compound; case; method; remark; result
gas-phase ion-pair formation e⁻ + Si(OMe)3(OPh) → Si(OMe)2(OPh)⁺ + OCH3⁻ + e⁻; -; B2GP-PLYP-D3(BJ)//ωB97X-D3(BJ); not checked against measurements; thermodynamic threshold (T = 0 K) 9.90 eV
free pair of neutral yttrium and tantalum atoms; lowest electronic state found, head-on collision, by centre-of-mass energy; scalar-relativistic LDA; not checked against measurements; "apsis of the collision at 300 eV 0.933 angstrom; apsis of the collision at 1000 eV 0.694 angstrom; apsis of the collision at 3000 eV 0.513 angstrom"